Ta (Im-3m), Nb migration by the vacancy mechanism, path: the lowest for long-range travel, on Ta's site, paired with a vacancy of Ta
functional: RPBE
remark: a rival form or path lies close; the same calculation in PBEsol missed its lab check
migration volume (positive if pressure raises the barrier): 0.7 Å³
slope of the migration barrier with tensile biaxial strain in the (110) plane (minimum over orientations): -50 meV/%
slope of the migration barrier with tensile biaxial strain in the (110) plane (maximum over orientations): 33 meV/%
slope of the migration barrier with tensile strain under uniaxial stress along [100] (minimum over orientations): -3 meV/%
slope of the migration barrier with tensile strain under uniaxial stress along [100] (maximum over orientations): -1 meV/%

gaseous V(vinyl)4, name: tetravinylvanadium
functional: ωB97M-V//ωB97X-D3(BJ)
change in the cation's energy on relaxing from the neutral's geometry (the cation is rearranged): -2.90 eV
change in the anion's energy on relaxing from the neutral's geometry: -0.41 eV

single Al atom adsorbed on monolayer 1T-HfS2
functional: DFT-PBEsol
remark: the same calculation in r2SCAN+rVV10 missed its lab check on barriers
hopping diffusion barrier in the easiest direction: 0.229 eV

amorphous In-Ga oxide (In:Ga = 1:5), O atom (neighbours Ga at 1.86 Å (which has 4 O), Ga at 1.89 Å (3 O), In at 2.13 Å (6 O); 2.42 Å from the defect) at an O vacancy holding one H (charge -1; as H on metal; the missing O was bonded to 1 In and 2 Ga; nearest metals Ga at 1.4 Å, Ga at 1.6 Å, In at 2.4 Å, Ga at 2.9 Å and Ga at 3.4 Å)
functional: HSE06 on r2SCAN geometries
remark: such values missed their lab check; a learned potential made the glass; metals trap two of the electrons, and in HSE06 such forms are almost never as stable as charge +1
quadrupole coupling C_Q of ¹⁷O: -5.42 MHz
field-gradient asymmetry η: 0.71

gas-phase dissociative electron attachment e⁻ + Co(vtms)(CO)(NO) → Co(vtms)(CO)⁻ + NO, vtms: vinyltrimethylsilane
functional: ωB97M-V//ωB97X-D3(BJ)
remark: not checked against measurements; spin-contaminated; a ground state's spin is unsure
thermochemical threshold energy at 0 K: 1.02 eV

bare Ni(111) surface, reaction Ti(NMe2)4 → Ti(NMe2)3* + NMe2* (dissociative adsorption), 0.83 nm² cell
functional: rev-vdW-DF2//r2SCAN+rVV10
remark: not checked against measurements
adsorption energy before reaction (negative if bound): -1.94 eV
reaction energy (from the separated reactants to the product): -1.90 eV
reaction energy (from the separated reactants to the product, at the best site found): -2.03 eV

adsorbed HCOOH → adsorbed CHOH + adsorbed O on Ru(0001) bearing 1.3 adsorbed chd per nm², 1.59 nm² cell, chd: 1,3-cyclohexadiene
functional: optB88-vdW//rev-vdW-DF2
remark: the same calculation in rev-vdW-DF2 missed its lab check on clean surfaces' barriers; an adsorbed state may be short-lived; the search may have missed a lower arrangement of the layer
reverse activation barrier from the separately adsorbed products: 1.23 eV

diamond (carbon), aluminum–boron defect pair (Al_C–B_C), charge +1, spin 1/2, about Cs symmetry, nucleus: C with 4 C at 1.53 to 1.55 Å, 2.37 Å from the atom with the most spin
functional: DD-PBE0 on HSE06 geometries
remark: probably depends on the cell's size
isotropic ¹³C hyperfine coupling a: 9.38 MHz
axial ¹³C hyperfine coupling b (A∥ = a + 2b): 4.44 MHz
net spin on the atom (in its Voronoi cell): 0.030 electrons